Calculated properties

| compound | space group | case | functional | remark | result |
|---|---|---|---|---|---|
| hexagonal WMo3S4Se4 | #187 | - | HSE06+D3 | - | computed largest Eg near the Fermi energy 1.309 eV; computed electronic gap between occupied and empty levels 1.309 eV |
| rhombohedral Na3VO3S | #161 | - | DFT (PBEsol) | - | computed largest Eg near the Fermi energy 3.044 eV; computed electronic gap between occupied and empty levels 3.044 eV |
| MnAuSe4 | P2/m | - | PET-OMat-S (machine-learned potential) | - | K0 28 GPa |
| trigonal germanium telluride | #156 | free-standing 2D crystal, number of layers: 1 | HSE06+BSE | - | ground-state direct-exciton binding energy 0.578 eV; lowest optically allowed excitonic transition energy 2.047 eV |
| tetragonal Pd4Zn2SnGe | #123 | V_Pd^{0}, 32-atom cell, chemical potentials of the pure elements | PET-OMat-S (machine-learned potential) | - | E_f 1.03 eV |
| rhombohedral InGa5Al2As8 | #160 | Pb_Al (site 1 of 2), substitution level 1/6 | DFT-LDA | doubtful: it includes the strain energy of another functional's geometry | ΔE_sub 1.90 eV |
| tetragonal TiNi4Al5 | #123 | (101) facet, 11.2-Å-thick slab | DFT-LDA | doubtful: it includes the strain energy of another functional's geometry | surface energy σ 2.54 J m-2 |
| orthorhombic YSc3Pd8Cu4 | #71 | - | DFT (r2SCAN) | - | near-Fermi-level density of states (DOS, window half-width ≈ 0.4 eV) 0.305 states/eV per atom; E_mix (ref. ScPd2Cu and YPd2Cu, both I4/mmm) 4.645 meV atom⁻¹ |
| MgLaCu | P-62m | (10-10) surface, 13.2 Å film | DFT (PBEsol) | - | near-Fermi-level density of states (DOS, window half-width ≈ 0.2 eV) 1.069 states/eV per atom |
| tetragonal CrTiZrN3 | #107 | - | r²SCAN+rVV10 | - | near-Fermi-level density of states (DOS, window half-width ≈ 0.2 eV) 0.364 states/eV per atom; DOS spin polarization near EF 5.21 %; maximum site-projected spin moment 2.595 μB |
| monoclinic Ti5Co6Cu | #12 | V_Ti^{0} (site 1 of 3), 24 atoms per supercell | DFT (PBEsol) | - | near-Fermi-level density of states (DOS, window half-width ≈ 0.4 eV) 0.720 states/eV per atom |
| IrAlF6 | R-3 | - | DFT (r2SCAN) | - | a-axis lattice constant 4.876 angstrom; lattice parameter c 13.16 angstrom |